Calculated properties

Formula	Space group	Method	Magnetic moment [μ_B/atom]
Mg3N2 (magnesium nitride)	Pn-3m	DFT (r2SCAN)	0.00
orthorhombic MnFeP	Pnma	DFT (r2SCAN)	1.33